DFT results

The (110) facet of orthorhombic Bi₂CaO₄ [Fdd2] (8.2 Å thick layer) was studied in BEEF-vdW (remark: doubtful: it includes the strain energy of another functional's geometry), where its specific surface energy equals 0.19 J/m^2. Within r2SCAN+D3(BJ), rhombohedral BiLuO₂ [R3̄m] is found to have a density of states N(E) averaged over approximately EF ± 0.2 eV of 0.113 states/eV per atom.